DFT results

Calculations on AuNaSe (No. 63) with r2SCAN, of the electrons alone, at long wavelengths yield a birefringence of 0.585.

With HSE06, of the electrons alone, at long wavelengths, we obtain for Li4CN2F2 (No. 12) a birefringence of 0.240 and a refractive index of 1.515.

With r2SCAN, of the electrons alone, at long wavelengths, we obtain for SnNaCl3 (No. 33) a birefringence of 0.054 and a refractive index of 1.905.

Calculations on Bi3LaS6 (No. 11) with r2SCAN, of the electrons alone, at long wavelengths yield a birefringence of 0.216 and a refractive index of 3.092.